formula; system; functional; remark; result
clean (10-10) surface of β-Si3N4; "surface N atom (bonded to 2 Si, and to Al of the adsorbate; level with the adsorbate-free surface's top heavy atom; one of 2 alike) beside reacted AlMe2Cl (split into CH3Al (on N), CH3 (on Si) and Cl (on Si)), adsorption density 0.76 nm⁻²"; r²SCAN on r²SCAN+rVV10 geometries; other products may be lower; "ground-state QTAIM charge of N -2.29 e; Bader charge on core-ionised N, counting the hole's positive charge -1.71 e"
aluminum nitride AlN; point defect Hf_Al, charge +1, atom: N with 3 Al at 1.89 to 1.91 Å and 1 Hf at 2.02 Å, 2.0 Å from the defect; r²SCAN; -; "N Bader charge q (ground state) -2.18 e; defect-induced change in the Bader charge on nitrogen 0.22 e"
amorphous SiO2 with 4.1 OH per nm²; "N atom (in a molecule with no bond to the surface; bonded to H and 2 C) of intact adsorbed imidazole, coverage 0.69 per nm²"; r²SCAN on r²SCAN+rVV10 geometries; "one small patch, and a learned potential made the glass; the surface is metastable, as it has a lower form"; "ground-state QTAIM charge of N -1.31 e; Bader charge on core-ionised N, counting the hole's positive charge -1.24 e; adsorbate Bader electron gain in the core-hole state (overstates charge transfer) 0.08"
Si0.5Ge0.5(100)-(2×1), with one H on each dimer atom; "N atom (in N2, which has no bond to the surface; bonded to N; one of 2 alike) of reacted N2O (split into N2 (with no bond to the surface) and O (on Si)), coverage 0.82 per nm²"; r²SCAN on r²SCAN+rVV10 geometries; "one random arrangement of the alloy; other products may be lower"; ground-state QTAIM charge of N 0.10 e